## Ag6SnSO8 (space group I41/amd), (110) biaxial strain, ε = +2%
r2SCAN results
total energy per atom referenced to zero strain: 2.346 meV per atom
average in-plane stress (tensile positive): 1.445 GPa